Simulation summary

With DFT (r2SCAN), we obtain for KNaS₂O₇ (#1) a net magnetic moment μ of 0.00 μB per atom. Calculations on CaLa₂Ru (#62) with DFT (r2SCAN) yield a net magnetic moment μ of 0.00 μB per atom. Calculations on NiHfF₆ (#148) with r2SCAN+U yield a net magnetic moment μ of 0.00 μB per atom. With DFT (r2SCAN), we obtain for tetragonal molybdenum monoboride a net magnetic moment μ of 0.00 μB per atom. With r2SCAN+rVV10, we obtain for Cs3W5S10F3 (C2) a net magnetic moment μ of 0.00 μB per atom. Calculations on Sc₃Ti₂Ge₃ (#193) with DFT (PBE) yield a net magnetic moment μ of 0.00 μB per atom. With DFT (r2SCAN), we obtain for Nb₃Pd (#65) a net magnetic moment μ of 0.00 μB per atom. With DFT (r2SCAN), we obtain for Ti₃Sb (#194) a net magnetic moment μ of 0.00 μB per atom.